First-principles data

| formula | symmetry | functional | result |
|---|---|---|---|
| CsFe2(PO4)2 | I-42m | r2SCAN | mass density 2.80 g/cm³; energy above the convex hull of competing phases 29 meV per atom; cohesive energy (E_coh) 5.18 eV atom⁻¹ |
| Zr2As | P63/mmc | r2SCAN | mass density 6.40 g/cm³; energy above the convex hull of competing phases 317 meV per atom; cohesive energy (E_coh) 5.48 eV atom⁻¹; electronic density of states at the Fermi level N(E_F) 0.91 per eV per atom |
| Al₂MgS₄ | I-4 | r2SCAN | mass density 2.21 g/cm³; energy above the convex hull of competing phases 6 meV per atom; cohesive energy (E_coh) 4.35 eV atom⁻¹ |
| I5Br2Cl | P1 | r²SCAN+D4 | mass density 4.23 g/cm³; energy above the convex hull of competing phases 36 meV per atom |